Computed values

1. amorphous HfO2 with 6.7 OH groups/nm², C atom (in C12H29N3Ta; bonded to 2 H, N and C; one of 4 alike) of the adsorbed product of the step O-H* + Ta(NtBu)(NEt2)3 → O-Ta(NtBu)(NEt2)2* + HNEt2, 0.84 nm⁻² coverage: r2SCAN ΔSCF on r2SCAN+rVV10 geometries (remark: its lab check passed, but had no case like this; one small patch, and a learned potential made the glass; the product may have lower forms) C 1s binding energy (referenced to the vacuum level of the adsorbate-free surface, calibrated to one measured line) 289.99 eV
2. silicon (100) surface (2×1) whose dimers each carry one hydrogen atom and one NH2 group, with all the groups on the same side of the row, C atom (in CH2O2; bonded to H and 2 O, and to Si of the surface) of reacted HCOOH (inserted into a surface Si-Si bond), 0.85 nm⁻² coverage: HSE06 ΔSCF on r2SCAN+rVV10 geometries (remark: other products may be lower) C 1s binding energy (referenced to the vacuum level of the adsorbate-free surface, calibrated to one measured line) 291.41 eV
3. bare Ru(0001) slab, C atom (bonded to 3 H and Zn; one of 2 alike) of intact adsorbed ZnMe2, 0.99 nm⁻² coverage: r2SCAN ΔSCF on r2SCAN+rVV10 geometries (remark: its lab check passed, but had no case like this; at best metastable, as a reacted form is lower) binding energy of the C 1s photoemission line (zero at the Fermi level, calibrated using one measured line) 283.23 eV
4. NH2/NH-terminated β-Si3N4(0001) with 6.0 NH2 nm⁻² and 6.0 NH nm⁻², C atom (in C2H10N3Si; bonded to 3 H and N; one of 2 alike) of the adsorbed product of the step N-SiH(NMe2)2* + N2H4 → N-SiH(NMe2)(NHNH2)* + HNMe2 (earlier: SiH(NMe2)3 binds at N-H and loses NMe2 as HNMe2), 0.67 nm⁻² coverage: r2SCAN ΔSCF on r2SCAN+rVV10 geometries (remark: its lab check passed, but had no case like this; the product may have lower forms) C 1s binding energy (referenced to the vacuum level of the adsorbate-free surface, calibrated to one measured line) 289.95 eV